[DFT-LDA] monoclinic AgAuPbO2 (C2/c, No. 15) (remark: doubtful: it relaxed to a cell whose proportions differ from the given one's by over 8%): calculated minimum direct energy gap = 0.572 eV
[DFT (PBEsol)] TaNbC2 (P-3m1), at 4 GPa: calculated energy gap = 0.0 eV
[DFT-LDA] tetragonal Hf3VCo4 (P4/mmm, No. 123): density of states within about 0.2 eV of the Fermi energy = 1.261 states/eV per atom, largest on-site spin moment = 0.000 μB
[SevenNet-l3i5 (machine-learned potential)] BaSrRh2O6 (P3m1): incompressibility = 57 GPa
[PBEsol+SOC] orthorhombic Pd4In (Imma, No. 74), on the lattice of Au4In: density of states within about 0.2 eV of the Fermi energy = 0.963 states/eV per atom
[HSEsol] cubic PZT 50/50 (Fm-3m, No. 225): calculated energy gap = 3.5 eV
[DFT-LDA] trigonal In2Al6As7P (P3m1, No. 156): mh* (harmonic average over directions) = 0.219 m0
[r²SCAN+D3(BJ)] monoclinic Nb2Re2S7Te (Pm, No. 6), +0.5% uniaxial strain along [010] (remark: doubtful: two programs disagree under rVV10): conduction-band effective mass = 1.47 m0